With r2SCAN, we obtain for RuMnTiHf [F-43m, no. 216] a CIELAB lightness L* of 77, an a* coordinate in CIELAB color space of -1, a yellowness (b*) of 0.00 and a C* of 1.
With r2SCAN, we obtain for Pt7Mg3 [C2/m, no. 12] a CIELAB lightness L* of 82, an a* coordinate in CIELAB color space of 1, a yellowness (b*) of 1 and a C* of 1.
Calculations on Hf2CuSb3 [P-4m2] with r2SCAN yield a CIELAB lightness L* of 72, an a* coordinate in CIELAB color space of 8, a yellowness (b*) of 4 and a C* of 8.
Calculations on Hg2Th [P63/mmc, no. 194] with r2SCAN yield a CIELAB lightness L* of 82, an a* coordinate in CIELAB color space of -1, a yellowness (b*) of 11 and a C* of 11.
With r2SCAN, we obtain for Ni2Sr2GeN [Immm, no. 71] a CIELAB lightness L* of 77, an a* coordinate in CIELAB color space of -7, a yellowness (b*) of 9 and a C* of 11.
Calculations on NbMnRhGa [F-43m] with r2SCAN yield a CIELAB lightness L* of 79, an a* coordinate in CIELAB color space of 1, a yellowness (b*) of 3 and a C* of 3.
Calculations on rhombohedral Bi [R-3m] with r²SCAN+rVV10 yield a CIELAB lightness L* of 91, an a* coordinate in CIELAB color space of -2, a yellowness (b*) of -1 and a C* of 2.
Calculations on In7Zn [Fm-3m, no. 225] with r2SCAN yield a CIELAB lightness L* of 96, an a* coordinate in CIELAB color space of 0.00, a yellowness (b*) of 0.00 and a C* of 0.00.